DFT results

Compound; Space group; Case; Method; Remark; Result
monoclinic C12H8AgN5Te3; C2, no. 5; -; r2SCAN+D3(BJ); -; hole conductivity effective mass (directional harmonic mean) 0.673 m₀
rock-salt BaO; Fm-3m; +4.5% shear strain between [001] and [110]; sX-LDA; doubtful; hole conductivity effective mass (directional harmonic mean) 0.911 m₀
SrCaFeN2; C2/m; -2.25% uniaxial strain along [100], other dimensions held; DFT (r2SCAN); -; "hole conductivity effective mass (directional harmonic mean) 1.965 m₀; largest single-site spin moment (m_max) 2.801 μ_B; strain energy Es 2.515 meV atom⁻¹; uniaxial stress (+ tensile, − compressive) -1.864 GPa"
monoclinic AtI7Pb4; Cm, no. 8; -; optB86b-vdW; -; hole conductivity effective mass (directional harmonic mean) 0.883 m₀
MgCd4Zn3S8; P3m1; -0.8% uniaxial strain along [0001]; DFT (r2SCAN); -; "hole conductivity effective mass (directional harmonic mean) 0.563 m₀; strain energy Es 0.468 meV atom⁻¹; uniaxial stress (+ tensile, − compressive) -0.710 GPa"
trigonal Al8P3Sb5; P3m1, no. 156; -; DFT (r2SCAN); -; hole conductivity effective mass (directional harmonic mean) 0.303 m₀
triclinic C10H14O4Pt; P-1, no. 2; -2.4% biaxial strain in the (001) plane, other dimensions held; HSE06+D3; doubtful; hole conductivity effective mass (directional harmonic mean) 1.945 m₀
trigonal MnNiO8S2; P-3m1, no. 164; -; mTASK; doubtful; hole conductivity effective mass (directional harmonic mean) 2.513 m₀
orthorhombic NaMg3CdP3 (sodium magnesium cadmium phosphide); Pmm2, no. 25; -; DFT (LDA); -; hole conductivity effective mass (directional harmonic mean) 0.398 m₀
cubic Na-Sr-Hg-Bi compound NaSrHgBi; F-43m, no. 216; -1.5% biaxial strain in the (001) plane; DFT-PBEsol; doubtful: the gap is so narrow that the bands may be inverted; hole conductivity effective mass (directional harmonic mean) 0.151 m₀
C4H4TlI3N2; P-1; +1.5% uniaxial strain along [010]; r2SCAN+D3(BJ); doubtful; hole conductivity effective mass (directional harmonic mean) 2.861 m₀
monoclinic C7H4BrNS; P2_1, no. 4; -; HSE06+D3; doubtful; hole conductivity effective mass (directional harmonic mean) 4.774 m₀
trigonal Ag3C6CdKN6; P312, no. 149; -; DFT (r2SCAN); doubtful: it relaxed to a cell whose proportions differ from the given one's by over 8%; hole conductivity effective mass (directional harmonic mean) 0.892 m₀
ilmenite-type GeO3Zn; R-3, no. 148; +0.75% shear strain between [0001] and [1-100]; DFT (r2SCAN); doubtful; hole conductivity effective mass (directional harmonic mean) 2.142 m₀
Ge2S3Se; -; sheet, on the lattice of Sn2S3Se; r2SCAN-L; -; hole conductivity effective mass (directional harmonic mean) 0.376 m₀
tetragonal BaRb2Se4Si; I-42m, no. 121; -; PBEsol+D3; doubtful; hole conductivity effective mass (directional harmonic mean) 1.176 m₀